DFT results

At the PET-MAD-S 1.6+D3(BJ) (machine-learned potential) level, Ga₂TeS [R3m] shows a single-crystal elastic constant C44 of 10.59 GPa and a Poisson's ratio (Hill) of 0.251.

According to SevenNet-l3i5 (machine-learned potential), Zn₂NiO₃ [P-3m1] has a single-crystal elastic constant C44 of 52.88 GPa, a Poisson's ratio (Hill) of 0.342, a vL (polycrystal) of 6.309 km/s, a polycrystalline shear wave velocity of 3.090 km/s and an elastic-constant Debye temperature TD of 481.4 K.

At the PET-MAD-S 1.6 (machine-learned potential) level, Al₇PAs₆ [R3m] shows a single-crystal elastic constant C44 of 35.64 GPa, a Poisson's ratio (Hill) of 0.256, an empirical-model Hv of 6.124 GPa, a vL (polycrystal) of 5.927 km/s, a polycrystalline shear wave velocity of 3.395 km/s and an elastic-constant Debye temperature TD of 397.4 K.

According to PET-OMat-S (machine-learned potential), Mg₃CoAu₂ [P4/mmm] has a single-crystal elastic constant C44 of 54.82 GPa, a Poisson's ratio (Hill) of 0.333, a vL (polycrystal) of 3.779 km/s, a polycrystalline shear wave velocity of 1.892 km/s and an elastic-constant Debye temperature TD of 247.7 K.

At the r2SCAN level, B2 PdAl [Pm-3m] shows a single-crystal elastic constant C44 of 91.34 GPa, a Poisson's ratio (Hill) of 0.345, a vL (polycrystal) of 5.651 km/s, a polycrystalline shear wave velocity of 2.746 km/s and an elastic-constant Debye temperature TD of 379.2 K.

At the PBEsol level, TiFeCoGa [F-43m] shows a single-crystal elastic constant C44 of 133.7 GPa, a Poisson's ratio (Hill) of 0.258, a vL (polycrystal) of 6.817 km/s, a polycrystalline shear wave velocity of 3.892 km/s and an elastic-constant Debye temperature TD of 566.3 K.

At the SevenNet-0+D3(BJ) (machine-learned potential) level, LiHg2TlS4 [I-42m] shows a single-crystal elastic constant C44 of 12.27 GPa, a Poisson's ratio (Hill) of 0.433, a vL (polycrystal) of 2.972 km/s, a polycrystalline shear wave velocity of 1.022 km/s and an elastic-constant Debye temperature TD of 119.2 K.

According to MACE-MPA-0 (machine-learned potential), Zr₃PtPdNiCd₃ [P-62m] has a single-crystal elastic constant C44 of 49.23 GPa, a Poisson's ratio (Hill) of 0.381, a vL (polycrystal) of 4.069 km/s, a polycrystalline shear wave velocity of 1.782 km/s and an elastic-constant Debye temperature TD of 224.4 K.

At the MACE-MPA-0 (machine-learned potential) level, TaRu₄ [I4/m] shows a single-crystal elastic constant C44 of 146.5 GPa, a Poisson's ratio (Hill) of 0.307, a vL (polycrystal) of 5.631 km/s, a polycrystalline shear wave velocity of 2.970 km/s and an elastic-constant Debye temperature TD of 403.6 K.

At the MACE-MPA-0 (machine-learned potential) level, Sr2AuAl [R3m] shows a single-crystal elastic constant C44 of 8.18 GPa, a Poisson's ratio (Hill) of 0.288, a vL (polycrystal) of 2.612 km/s, a polycrystalline shear wave velocity of 1.426 km/s and an elastic-constant Debye temperature TD of 143.5 K.

At the PBEsol level, CaZrWO₆ [P312] shows a single-crystal elastic constant C44 of 42.54 GPa, a Poisson's ratio (Hill) of 0.297, a vL (polycrystal) of 5.535 km/s, a polycrystalline shear wave velocity of 2.974 km/s and an elastic-constant Debye temperature TD of 416.5 K.

According to r2SCAN, Ga2Al4AsBi5 [P3m1] has a single-crystal elastic constant C44 of 23.98 GPa, a Poisson's ratio (Hill) of 0.264, a vL (polycrystal) of 3.648 km/s, a polycrystalline shear wave velocity of 2.066 km/s and an elastic-constant Debye temperature TD of 218.9 K.

According to PET-OMat-S (machine-learned potential), CdMg4S2Se3 [I-4m2] has a single-crystal elastic constant C44 of 23.95 GPa, a Poisson's ratio (Hill) of 0.343, a vL (polycrystal) of 4.642 km/s, a polycrystalline shear wave velocity of 2.268 km/s and an elastic-constant Debye temperature TD of 256.4 K.

At the MACE-MPA-0 (machine-learned potential) level, FeRhAu [P4/nmm] shows a single-crystal elastic constant C44 of 60.65 GPa, a Poisson's ratio (Hill) of 0.356, a vL (polycrystal) of 4.141 km/s, a polycrystalline shear wave velocity of 1.958 km/s and an elastic-constant Debye temperature TD of 266.1 K.

At the MACE-MPA-0 (machine-learned potential) level, FeSnNi₆ [P4/mmm] shows a single-crystal elastic constant C44 of 113.1 GPa, a Poisson's ratio (Hill) of 0.298, a vL (polycrystal) of 5.775 km/s, a polycrystalline shear wave velocity of 3.096 km/s and an elastic-constant Debye temperature TD of 449.6 K.

At the PBEsol level, WCo3 [Pm-3n] shows a single-crystal elastic constant C44 of 46.36 GPa, a maximum local spin moment of 0.963 μB, a Poisson's ratio (Hill) of 0.378, a vL (polycrystal) of 5.427 km/s, a polycrystalline shear wave velocity of 2.403 km/s and an elastic-constant Debye temperature TD of 356.3 K.

At the PET-OMat-S (machine-learned potential) level, Fe₅Tl [P4/mmm] shows a single-crystal elastic constant C44 of 60.68 GPa, a Poisson's ratio (Hill) of 0.334, a vL (polycrystal) of 3.987 km/s, a polycrystalline shear wave velocity of 1.991 km/s and an elastic-constant Debye temperature TD of 278.6 K.

At the PET-OMat-S (machine-learned potential) level, Ba3PdO4 [R-3c] shows a single-crystal elastic constant C44 of 23.00 GPa and a Poisson's ratio (Hill) of 0.426.

At the SevenNet-0 (machine-learned potential) level, Fe₇Pd [I4/mmm] shows a single-crystal elastic constant C44 of 53.83 GPa, a Poisson's ratio (Hill) of 0.399, a vL (polycrystal) of 5.007 km/s, a polycrystalline shear wave velocity of 2.050 km/s and an elastic-constant Debye temperature TD of 298.8 K.

At the PBEsol level, PbMn₂Cl₆ [P-31m] shows a single-crystal elastic constant C44 of 18.10 GPa, a maximum local spin moment of 4.400 μB, a MAE (positive for easy axis) of -0.041 meV/atom, a MAE density (easy axis if positive) of -0.265 MJ/m³, a mL (most magnetic element) of 0.005 μB and a Poisson's ratio (Hill) of 0.343.

At the MACE-MPA-0 (machine-learned potential) level, Hf₄InC₂Bi [P-6m2] shows a single-crystal elastic constant C44 of 71.26 GPa, a Poisson's ratio (Hill) of 0.272, a vL (polycrystal) of 4.381 km/s, a polycrystalline shear wave velocity of 2.450 km/s and an elastic-constant Debye temperature TD of 309.5 K.

At the PET-OMAD-S (machine-learned potential) level, Ag₉Cu [P4/m] shows a single-crystal elastic constant C44 of 54.44 GPa, a Poisson's ratio (Hill) of 0.351, a vL (polycrystal) of 3.990 km/s, a polycrystalline shear wave velocity of 1.910 km/s and an elastic-constant Debye temperature TD of 253.2 K.

At the MACE-MPA-0 (machine-learned potential) level, CuIn₂S₄ [I-4] shows a single-crystal elastic constant C44 of 18.45 GPa and a Poisson's ratio (Hill) of 0.261.

At the PBEsol level, Sc₃Zn [Pm-3m] shows a single-crystal elastic constant C44 of 43.72 GPa, a Poisson's ratio (Hill) of 0.256, a vL (polycrystal) of 5.285 km/s, a polycrystalline shear wave velocity of 3.028 km/s and an elastic-constant Debye temperature TD of 366.7 K.

At the SevenNet-0 (machine-learned potential) level, Sc₃PBi₂ [P-3m1] shows a single-crystal elastic constant C44 of 29.12 GPa, a Poisson's ratio (Hill) of 0.366, a vL (polycrystal) of 3.859 km/s, a polycrystalline shear wave velocity of 1.773 km/s and an elastic-constant Debye temperature TD of 205.5 K.

According to MACE-MPA-0 (machine-learned potential), Ca₃Sb₂P [P-62m] has a single-crystal elastic constant C44 of 20.05 GPa, a Poisson's ratio (Hill) of 0.280, a vL (polycrystal) of 4.255 km/s, a polycrystalline shear wave velocity of 2.351 km/s and an elastic-constant Debye temperature TD of 251.7 K.

At the MACE-MPA-0 (machine-learned potential) level, Ti₂Si₃C₅ [I-4m2] shows a single-crystal elastic constant C44 of 77.91 GPa, a Poisson's ratio (Hill) of 0.323, a vL (polycrystal) of 8.757 km/s, a polycrystalline shear wave velocity of 4.474 km/s and an elastic-constant Debye temperature TD of 659.6 K.

At the PET-OMat-S (machine-learned potential) level, InAl₄As₄Sb [I-4m2] (at the lattice parameters of GaAl₄As₄Sb) shows a single-crystal elastic constant C44 of 42.96 GPa, a Poisson's ratio (Hill) of 0.303, a vL (polycrystal) of 5.162 km/s, a polycrystalline shear wave velocity of 2.741 km/s and an elastic-constant Debye temperature TD of 312.5 K.

According to PET-OMat-S (machine-learned potential), PrAuAl₃ [I4mm] has a single-crystal elastic constant C44 of 52.38 GPa, a Poisson's ratio (Hill) of 0.282, a vL (polycrystal) of 4.631 km/s, a polycrystalline shear wave velocity of 2.552 km/s and an elastic-constant Debye temperature TD of 308.6 K.

At the SevenNet-0 (machine-learned potential) level, Co₈NiAg [P3m1] shows a single-crystal elastic constant C44 of 42.60 GPa, a Poisson's ratio (Hill) of 0.359, a vL (polycrystal) of 5.480 km/s, a polycrystalline shear wave velocity of 2.573 km/s and an elastic-constant Debye temperature TD of 379.1 K.

According to EAM (force field), Ti5Mo4Ni [P4/mmm] has a single-crystal elastic constant C44 of 94.08 GPa, a Poisson's ratio (Hill) of 0.298, a vL (polycrystal) of 6.082 km/s, a polycrystalline shear wave velocity of 3.261 km/s and an elastic-constant Debye temperature TD of 429.9 K.

According to PET-OMat-S (machine-learned potential), Sc2TiZnN [P4/mmm] has a single-crystal elastic constant C44 of 80.18 GPa, a Poisson's ratio (Hill) of 0.212, a vL (polycrystal) of 7.128 km/s, a polycrystalline shear wave velocity of 4.308 km/s and an elastic-constant Debye temperature TD of 563.3 K.